DFT results

w-Al0.67Sc0.33N:La with La at 8.33% of cation sites, (0001) film at -1% biaxial strain, one quasi-random Al28Sc16La4N48 cell by r2SCAN+rVV10 => mean Z*⊥(Al), perpendicular to c 2.67 e, average Born effective charge of Al, ∥ c 2.73 e, mean Z*⊥(Sc), perpendicular to c 3.07 e, average Born effective charge of Sc, ∥ c 3.30 e, mean Z*⊥(La), perpendicular to c 3.85 e, average Born effective charge of La, ∥ c 3.80 e
reaction H2O + Al(OH)2(OAlF2(H2O))(H2O) → AlF2(OH)(H2O) + Al(OH)3(H2O) in water, undissociated molecules at 1 mol/L in pure water, no explicit solvent by LC-ωPBE-D3(BJ)/SMD//B3LYP-D4 (remark: checked against only a few measurements) => free-energy change ΔG from reactants to products at 25 °C 38.9 kJ mol⁻¹